Calculated properties

| Compound | Space group | System | Functional | Remark | Result |
|---|---|---|---|---|---|
| amorphous InGaZnO4 with a low mass density of 4.75 g cm⁻³ | - | O atom (of those within 4 Å) whose 1s level changes most at an O vacancy holding two H (charge 0) | r2SCAN ΔSCF | not checked against measurements; a learned potential made the glass | mean O 1s core-level binding-energy shift over 8 sites (relative to the O mean in the defect-free film) -0.06 eV; lowest of 8 site-resolved oxygen 1s binding-energy shifts, with the oxygen mean in the defect-free film taken as zero -0.56 eV; ΔBE(O 1s) relative to the O mean in the defect-free film (max of 8 sites) 0.62 eV; intersite spread in the chemical shift of the O 1s photoelectron binding energy (1σ, 8 sites) 0.36 eV |
| a-ZrO2 on a-Al2O3 | - | O atom (bonded to 2 Al at 1.73 to 1.76 Å with an angle of 115°; 3.3 Å from the defect's centre; 4.7 Å into the amorphous Al2O3 from the interface) at an O vacancy (charge 0; 5.2 Å into the amorphous Al2O3 from the interface) in a stack | r2SCAN ΔSCF on HSE06 geometries | atoms' shifts narrowly missed their lab check; one small model of the interface | O 1s core-level shift (CLS) referenced to the same atom in the defect-free cell -0.05 eV |
| In-Ga-Zn oxide (amorphous, 5:1:3 metal atomic ratio) | - | O atom (neighbours Zn at 1.99 Å (which has 4 O), In at 2.13 Å (5 O), In at 2.15 Å (5 O), In at 2.19 Å (5 O); 2.43 Å from the defect) at an O vacancy holding one H (charge +1; as H on metal; the missing O was bonded to 3 In and 1 Zn; nearest metals In at 2.0 Å, In at 2.4 Å, In at 2.5 Å, Zn at 2.9 Å and In at 3.4 Å) | LAK ΔSCF on r2SCAN geometries | not checked against measurements; a learned potential made the glass; the structure isn't a minimum in HSE06; without the cell's charged background, about 0.2 eV higher per unit of positive charge | E_B(O 1s) − ⟨E_B(O 1s, defect-free film)⟩ 0.17 eV |
| wurtzite zinc oxide | - | Ga_Zn–Na_Zn, charge 0, atom: O with 1 Ga at 1.83 Å, 2 Zn at 1.97 to 1.98 Å and 1 Na at 2.21 Å, 1.8 Å from the defect | r2SCAN ΔSCF | such values missed their lab check | change in oxygen 1s binding energy from its perfect-crystal value 0.15 eV; initial-state component of the oxygen 1s XPS chemical shift, referenced to the defect-free host -0.08 eV; screening contribution to the O 1s binding-energy shift with respect to the pristine crystal 0.23 eV |
| hydroxylated m-HfO2(-111) with terminal and bridging OH coverages of 2.3 and 2.3 nm⁻² | - | O atom (in CH3O3S; bonded to S, and to Hf of the surface; one of 2 alike) of reacted MeSO3H (split into CH3O3S (on Hf) and H (on O)), adsorbed at a surface density of 0.76 × 10¹⁴ per cm² | HSE06 ΔSCF on r2SCAN+rVV10 geometries | not checked against measurements; other products may be lower | O 1s XPS chemical shift from O bound to S in gas-phase methanesulfonic acid (MSA) -1.49 eV |
| a-Al2O3/SnO(001) | - | O atom (bonded to 4 Al at 1.79 to 2.17 Å; 5.7 Å into the amorphous Al2O3 from the interface) in a stack | r2SCAN ΔSCF on HSE06+D3(BJ) geometries | atoms' shifts narrowly missed their lab check; one small model of the interface; includes this model's interface dipole | O 1s chemical shift from the average binding energy in the bulk-like region of the SnO 1.81 eV |
| 1L MoS2 covered by amorphous HfO2 | - | O atom (bonded to 1 H at 0.96 Å and 2 Hf at 2.12 to 2.18 Å; 1.2 Å into the amorphous HfO2 from the interface) in a stack | HSE06 ΔSCF on HSE06+D3(BJ) geometries | atoms' shifts narrowly missed their lab check; one small model of the interface | O 1s core-electron binding energy shift (ΔCEBE), with the a-HfO2 interior average set to zero 1.56 eV |
| α-quartz silica | - | S_O–H_i, charge -1, atom: O with 2 Si at 1.58 to 1.64 Å, 2.2 Å from the defect | r2SCAN ΔSCF | such values missed their lab check | change in oxygen 1s binding energy from its perfect-crystal value -1.81 eV; initial-state component of the oxygen 1s XPS chemical shift, referenced to the defect-free host -1.57 eV; screening contribution to the O 1s binding-energy shift with respect to the pristine crystal -0.24 eV |
| In-Ga-Zn oxide (amorphous, 1:4:1 metal atomic ratio) | - | O atom (of a hydroxyl; neighbours Ga at 1.97 Å (which has 5 O), Ga at 2.03 Å (5 O); H at 0.976 Å; 0.98 Å from the defect) at interstitial H (charge +1; as a hydroxyl; nearest metals Ga at 2.5 Å, Ga at 2.5 Å, Ga at 2.7 Å, Ga at 2.7 Å and Ga at 2.8 Å) | HSE06 ΔSCF on r2SCAN geometries | a learned potential made the glass; without the cell's charged background, about 0.2 eV higher per unit of positive charge | E_B(O 1s) − ⟨E_B(O 1s, defect-free film)⟩ 1.54 eV |
| hydroxylated α-Al2O3(0001) surface with 15.3 bridging OH groups per nm² | - | O atom (bonded to C; accepting 2 H bonds from O) of intact adsorbed CF3COOH, adsorbed at a surface density of 0.73 × 10¹⁴ per cm² | PBEsol ΔSCF on r2SCAN+rVV10 geometries | not checked against measurements; partly dissociated, with a bond stretched by over 18% | O 1s core-level shift with respect to C-bound O in gaseous CF3COOH -2.76 eV |
| monoclinic ZrO2(010) sandwiched between TiN(001) electrodes with an excess of 5.5 O atoms/nm² | - | added O atom (bonded to 1 Ti at 1.76 Å and 1 Zr at 2.00 Å with an angle of 135°; 1.8 Å into the monoclinic ZrO2(010) from the electrode's outer plane) at interstitial O (1.8 Å into the monoclinic ZrO2(010) from the electrode's outer plane) in a stack | LAK ΔSCF on r2SCAN geometries | atoms' shifts narrowly missed their lab check; one small model of the interface; includes a wider rearrangement of the stack; the shift's zero is unsure by a few tenths of an eV | O 1s CLS vs. the average BE 3–5.5 Å from the metal in defect-free m-ZrO2(010) -1.14 eV |
| monoclinic ZrO2 | P21/c | interstitial H next to interstitial O, charge +1, on the O site with 3 Zr at 2.05 to 2.16 Å, atom: O with 1 O at 1.49 Å and 3 Zr at 2.21 to 2.23 Å, bonded to the defect's own O | PBEsol ΔSCF on r2SCAN geometries | such values missed their lab check | oxygen 1s core-electron binding energy minus its value at the same site in the defect-free lattice 2.76 eV; O 1s core-level binding energy shift relative to the average over O sites in the perfect crystal 2.54 eV |
| amorphous InZnO_x (In/Zn = 1/3) | - | O atom (neighbours Zn at 1.99 Å (which has 4 O), Zn at 1.99 Å (4 O), Zn at 2.08 Å (4 O), In at 2.08 Å (4 O); 2.57 Å from the defect) at interstitial H (charge -1; as H on metal; nearest metals Zn at 1.7 Å, Zn at 1.7 Å, Zn at 2.6 Å, In at 3.0 Å and Zn at 3.1 Å) | r2SCAN ΔSCF | not checked against measurements; a learned potential made the glass; usually not the lowest form at this charge; includes a lasting rearrangement of the glass; without the cell's charged background, about 0.2 eV higher per unit of positive charge | E_B(O 1s) − ⟨E_B(O 1s, defect-free film)⟩ 0.14 eV |
| amorphous Ga2O3 | - | O atom (neighbours Ga at 1.96 Å (which has 5 O), Ga at 1.97 Å (5 O), Ga at 2.01 Å (6 O); 2.62 Å from the defect) at interstitial H (charge -1; as H on metal; nearest metals Ga at 1.5 Å, Ga at 3.0 Å, Ga at 3.1 Å, Ga at 3.1 Å and Ga at 3.2 Å) | r2SCAN ΔSCF | not checked against measurements; a learned potential made the glass; usually not the lowest form at this charge; without the cell's charged background, about 0.2 eV higher per unit of positive charge | E_B(O 1s) − ⟨E_B(O 1s, defect-free film)⟩ -1.33 eV |
| β-Si3N4(0001) with 6.0 Si-H and 6.0 NH per nm² | - | O atom (in OH; bonded to H, and to Si of the surface; donating an H bond to N) of reacted atomic O (turned into OH (with H from the slab, on Si)), coverage 0.67 per nm² | HSE06 ΔSCF on r2SCAN+rVV10 geometries | not checked against measurements; other products may be lower | O 1s binding energy shift relative to O bonded to 2 H in gas-phase H2O -3.47 eV |
| amorphous In-Ga-Zn oxide (In:Ga:Zn = 4:2:3) | - | O atom (neighbours Zn at 2.00 Å (which has 4 O), In at 2.09 Å (5 O), In at 2.20 Å (5 O), In at 2.45 Å (6 O); 2.23 Å from the defect) at an O vacancy (charge +2; the missing O was bonded to 2 In, 1 Ga and 1 Zn; nearest metals Zn at 2.0 Å, In at 2.3 Å, In at 2.4 Å, Ga at 2.5 Å and Ga at 2.7 Å) | r2SCAN ΔSCF | not checked against measurements; a learned potential made the glass; without the cell's charged background, about 0.2 eV higher per unit of positive charge | E_B(O 1s) − ⟨E_B(O 1s, defect-free film)⟩ 0.14 eV |
| amorphous In-Ga oxide (In:Ga = 1:1) | - | O atom (neighbours Ga at 1.88 Å (which has 4 O), Ga at 2.05 Å (5 O), In at 2.27 Å (6 O), In at 2.44 Å (6 O); 3.56 Å from the defect) at interstitial H (charge -1; as H on metal; nearest metals In at 1.9 Å, In at 2.0 Å, Ga at 2.6 Å, In at 2.9 Å and Ga at 3.4 Å) | r2SCAN ΔSCF | not checked against measurements; a learned potential made the glass; usually not the lowest form at this charge; includes a lasting rearrangement of the glass; without the cell's charged background, about 0.2 eV higher per unit of positive charge | E_B(O 1s) − ⟨E_B(O 1s, defect-free film)⟩ 0.17 eV |